We ran DFT-PBEsol on SrCaZrCrO6 (Pmmm, #47) and found that its formation enthalpy is -2.9 eV/atom.
We ran DFT-PBE on CuSnAl (Fmmm, #69) and found that its formation enthalpy is 0.0 eV/atom.
We ran DFT-PBE on ZnCuO2 (P4/mmm) and found that its formation enthalpy is -0.6 eV/atom.
When RhMn3O6 (P21/c, #14) is calculated with PBE+U, the formation enthalpy is -1.7 eV/atom.
We ran DFT-PBEsol on Ca6AgIn (P-6m2, #187) and found that its formation enthalpy is -0.1 eV/atom.
We ran DFT-PBEsol on Zr4NbN5 (R-3m, #166) and found that its formation enthalpy is -1.8 eV/atom.
We ran DFT-r2SCAN on W3TaSi8 (P2/m, #10) and found that its formation enthalpy is -0.3 eV/atom.
When CuIn4 (I4/mmm, #139) is calculated with DFT-r2SCAN, the formation enthalpy is 0.1 eV/atom.
We ran r²SCAN+SOC on PbSi11 (P3m1, #156) and found that its formation enthalpy is 0.1 eV/atom.
We ran DFT-r2SCAN on PbSiGe2 (P1) (P1 order with 58% unlike pairs) and found that its formation enthalpy is 0.2 eV/atom.
We ran rev-vdW-DF2 on Ag5CuSn2 (Pmm2, #25) (remark: doubtful: it includes the strain energy of another functional's geometry) and found that its formation enthalpy is 0.1 eV/atom.
We ran DFT-r2SCAN on YMn2GeC (Cmcm) (spins ferromagnetic) (remark: doubtful: it includes the strain energy of another functional's geometry) and found that its formation enthalpy is -0.4 eV/atom.
When Na2TiCl6 (Fm-3m, #225) is calculated with DFT-PBE, the formation enthalpy is -1.6 eV/atom.
When Sn2HfTiO6 (Amm2, #38) is calculated with MACE-MPA-0 (machine-learned potential), the formation enthalpy is -2.6 eV/atom.
When Pb2SSe (R-3m, #166) is calculated with DFT-r2SCAN (remark: doubtful: it includes the strain energy of another functional's geometry), the formation enthalpy is -0.7 eV/atom.
We ran DFT (LDA) on Ga3InN4 (P-43m, #215) (remark: doubtful: it includes the strain energy of another functional's geometry) and found that its formation enthalpy is -0.5 eV/atom.
We ran DFT-PBE on Co3NiGeSi3 (R3) (remark: doubtful: it includes the strain energy of another functional's geometry) and found that its formation enthalpy is -0.4 eV/atom.
When AlB5N3P3 (Amm2, #38) is calculated with rVV10, the formation enthalpy is 0.0 eV/atom.
When Li2ClI (R-3m, #166) is calculated with DFT-PBE, the formation enthalpy is -1.5 eV/atom.
When PbSi3Ge4 (Amm2, #38) is calculated with LAK (remark: doubtful: it includes the strain energy of another functional's geometry), the formation enthalpy is 0.2 eV/atom.
We ran SevenNet-l3i5 (machine-learned potential) on NiV2 (Fm-3m) and found that its formation enthalpy is 0.5 eV/atom.
When Co3Rh (P-6m2, #187) is calculated with DFT-PBEsol, the formation enthalpy is 0.1 eV/atom.
When Zr2HfN3 (Immm) is calculated with DFT-PBEsol, the formation enthalpy is -2.0 eV/atom.
We ran r²SCAN+D3(BJ) on Hg2Zn2S3Se (P3m1, #156) (remark: doubtful: it includes the strain energy of another functional's geometry) and found that its formation enthalpy is -0.6 eV/atom.
When Pb2SnTiO6 (Pmm2, #25) is calculated with DFT-r2SCAN (remark: doubtful: it includes the strain energy of another functional's geometry), the formation enthalpy is -2.1 eV/atom.
When ZrWGe2Si2 (Amm2, #38) is calculated with DFT-r2SCAN, the formation enthalpy is -0.1 eV/atom.
We ran DFT (LDA) on Al4PAsSb2 (I-4, #82) and found that its formation enthalpy is -0.3 eV/atom.
We ran DFT-PBE on RhCuAl2 (P4/mmm, #123) and found that its formation enthalpy is -0.6 eV/atom.
When WMo3S8 (P-6m2, #187) is calculated with PBE+D3(BJ), the formation enthalpy is -1.0 eV/atom.
When Ti3AlC2 (P63/mmc, #194) is calculated with r²SCAN+rVV10 (remark: doubtful: it includes the strain energy of another functional's geometry), the formation enthalpy is -0.9 eV/atom.
We ran optB86b-vdW on TlGaSeTe (Fmmm, #69) (remark: doubtful: it includes the strain energy of another functional's geometry) and found that its formation enthalpy is -0.4 eV/atom.
When TaNbN (P31m, #157) is calculated with DFT-PBEsol, the formation enthalpy is -1.1 eV/atom.